Simulation summary

r²SCAN predicts that Co₄AgTa (space group F4̄3m, no. 216) (remark: doubtful; without LO-TO splitting) has a highest zone-center phonon frequency of 361 cm⁻¹.

SevenNet-l3i5 (machine-learned potential) gives HgCu3S3Te (space group R3m) an elastic constant C44 of 4.51 GPa, a Poisson's ratio (Hill average) of 0.450, a longitudinal speed of sound in a polycrystal of 3.609 km/s, a transverse speed of sound in a polycrystal of 1.088 km/s and an elastic Debye temperature of 134.0 K.

r²SCAN predicts that B19 PtV (space group Pmma, no. 51) has a formation energy of -0.6 eV per atom.

HSE gives La₃GeTe₂ (space group P3̄m1, no. 164) a calculated band gap of 0.0 eV.

As measured, SnO2 (P42/mnm) has a band gap of 3.5 eV (n-type electrode). GGA-PBEsol gives SnO2 (space group Pbca) (+0.5% biaxial strain in the (001) plane) a calculated band gap of 0.8 eV.

HSE predicts that Al₃ScN₄ (space group P3m1, no. 156) (under biaxial strain of -3% in the (0001) plane) has a calculated band gap of 4.1 eV.

r²SCAN predicts that InBP₂ (space group R3m, no. 160) ([11̄00] axis strained uniaxially by +2.4%) has an energy relative to the unstrained cell of 3.255 meV/atom and a uniaxial stress, positive in tension of 2.269 GPa.

r²SCAN predicts that ZrY₃N₄ (space group Cmmm, no. 65) has a lattice constant a of 6.807 Å, a lattice constant b of 9.598 Å, a lattice constant c of 3.388 Å, a density of 6.211 g/cm³ and a mean distance to the nearest neighbour of 2.362 Å.